Computed values

- S7SeSn2Ta2 [P3m1]: r²SCAN+rVV10 volume 21.6 Å³ per atom
- C4H6P10 [P2_1/c]: r²SCAN+D3(BJ) volume 15.2 Å³ per atom